compound & space group & method & light transmittance τ$_v$ of a layer of thickness 200 nm under daylight illumination [%] \\
\hline
AgO & C2/m, No. 12 & DFT-r2SCAN & 0.0 \\